formula  space group  case  functional  remark  result  expt.
Na₂InBO₄  I-4  -  hybrid DFT (HSE06)  -  calculated band gap 4.1 eV  -
Pt₅InAl₄  P4/mmm  -  hybrid DFT (HSE06)  -  N(E) within ~0.2 eV of EF 0.218 states/eV per atom  -
MnFe₃PdPt₅  Pmm2  -  BEEF-vdW  not the ground state  calculated band gap 0.0 eV  -
RhSn  C2/m  -  BEEF-vdW  -  N(E) within ~0.2 eV of EF 0.309 states/eV per atom; mean Fermi velocity ⟨vF⟩ 4.096 10⁵ m/s; total energy with respect to the P213 structure 51.29 meV atom⁻¹  -
tetragonal Zr₂Cu  -  -  DFT (r2SCAN)  -  N(E) within ~0.2 eV of EF 0.563 states/eV per atom; mean Fermi velocity ⟨vF⟩ 4.064 10⁵ m/s  -
CsDyS₂  R-3m  -  PET-OMat-S (machine-learned potential)  -  V/N 29 Å³/atom  -
Co₄Pd₅PtNi₂  P1  P1 ordering, 35% unlike pairs  PET-OMat-S (machine-learned potential)  -  heat of formation 0.0 eV atom⁻¹  -
Cs₄MgCdSi₂  C2/m  -  DFT (r2SCAN)  -  ρ_calc 3.616 g/cm3; mean nearest-neighbour distance 3.246 angstrom; lattice parameter along the a axis 8.542 angstrom; b-axis length 11.74 angstrom; unit-cell parameter c 6.636 angstrom; conventional unit-cell parameter β 90.08 degrees  -
SnTe₂ (tin ditelluride)  Pa-3  -  r2SCAN+SOC  doubtful  N(E) within ~0.4 eV of EF 0.478 states/eV per atom  -
Cs₃Hg₃P₂  R-3m  -  DFT (r2SCAN)  -  ρ_calc 6.625 g/cm3; mean nearest-neighbour distance 3.008 angstrom; lattice parameter along the a axis 6.433 angstrom; unit-cell parameter c 22.29 angstrom; ⟨d⟩ from the Hg site to its 2 NNs 2.575 angstrom  -
Na₂Sb₂SeS₃  R-3m  -  MS-B86bl  -  me* 0.24 m_0  -
HfZrCu2Ga2  P-6m2  P-6m2 order with 75% unlike pairs  rev-vdW-DF2  -  N(E) within ~0.4 eV of EF 0.525 states/eV per atom  -
Rb₂Li₂RhO₄  C2/m  -  DFT (PBEsol)  -  magnetization M 0.1 Bohr magnetons per atom  -
NiFeSb2O8  Cmmm  -  DFT (r2SCAN)  doubtful  N(E) within ~0.4 eV of EF 0.288 states/eV per atom; DOS spin polarization near EF -9.34 %; maximum spin magnetic moment on a single atom 2.378 μ_B  -
GeBi2S4  I-4m2  -  r2SCAN+rVV10  -  heat of formation -0.3 eV atom⁻¹  -
Mn₉Cd₃CN₂  P-3m1  -  PBEsol+DMFT  -  max. long-lived d moment (PM state) 3.316 μ_B; maximum equal-time d-shell moment 3.515 μ_B  -
Mn₂SeTe  Pmmn  at the lattice parameters of Cd₂SeTe  rSCAN  -  magnetization M 2.5 Bohr magnetons per atom  -
Hf2Pt2S6TeSe  P1  on the lattice of Ti2Pt2S6TeSe  rVV10  doubtful: the gap is so narrow that the bands may be crossed or inverted  calculated band gap 0.0 eV  -
Zr2NiGeSi  C2/m  +2.4% biaxial strain in the (001) plane, other dimensions held  hybrid DFT (HSE06)  -  N(E) within ~0.2 eV of EF 0.409 states/eV per atom; E_strain 20.49 meV atom⁻¹; half-trace of the in-plane stress tensor (compression negative) 7.943 GPa  -
FeCo3Si2  C2/m  -  DFT (PBEsol)  -  heat of formation -0.5 eV atom⁻¹  -
Y₄H₁₁F  Cm  -  r2SCAN+D3(BJ)  doubtful  hole effective mass mh* harmonically averaged over directions 0.231 m_0  -
Ti₂Cu₆B  Fm-3m  at the lattice parameters of Ti₂Ir₆B  BEEF-vdW  -  calculated band gap 0.0 eV  -
RuNi₃Ge₂Si₂  Amm2  -1% [010] uniaxial strain  DFT (PBEsol)  -  V/N 12 Å³/atom  -
inverse spinel ferroferric oxide  -  -1% [110] uniaxial strain  MS-PBEl  -  N(E) within ~0.4 eV of EF 0.313 states/eV per atom; DOS spin polarization near EF -87.01 %; maximum spin magnetic moment on a single atom 3.767 μ_B  unstrained Fe3O4 (Fd-3m): ordered moment 3.82 μB (single crystal, for Fe, 298 K, A (tetrahedral) site, 1.2% Ti, room temperature uncertain)
BiSbSe4  C2/m  -  rev-vdW-DF2  -  ρ_calc 6.657 g/cm3; mean nearest-neighbour distance 2.814 angstrom; lattice parameter along the a axis 12.43 angstrom; b-axis length 4.079 angstrom; unit-cell parameter c 7.131 angstrom; conventional unit-cell parameter β 116.8 degrees  -
ZrTa₂Fe₃  P4/mmm  (001) in-plane biaxial strain of +1.2%  DFT (PBEsol)  -  out-of-plane strain normal to (001) -1.286 %  -
B₂PAs  I-42d  +0.8% [001] uniaxial strain  hybrid DFT (HSE06)  -  mean transverse strain ε_trans -0.146 %  -
Rb₂K₂AgAuP₂  Pm  (010) in-plane biaxial strain of -0.75%  hybrid DFT (HSE06)  -  lattice parameter along the a axis 6.309 angstrom; b-axis length 12.48 angstrom; unit-cell parameter c 6.312 angstrom; ρ_calc 4.269 g/cm3; mean nearest-neighbour distance 2.903 angstrom; minimum first-shell coordination distance d_min of Ag 2.441 angstrom  -
Sr2Bi2O7  Imma  -  SevenNet-0 (machine-learned potential)  -  lowest optical-branch frequency at the BZ center (negative for an imaginary mode) 53.32 cm^-1  -
SnGe₂SeTe₂  P-3m1  -  OFR2  doubtful: it includes the strain energy of another functional's geometry  heat of formation -0.1 eV atom⁻¹  -
Sc2BiSbO8  Cmmm  -  DFT (PBEsol)  -  V/N 12 Å³/atom  -
Ni₄PdAgIn₆  P2/m  -  DFT (r2SCAN)  -  heat of formation -0.2 eV atom⁻¹  -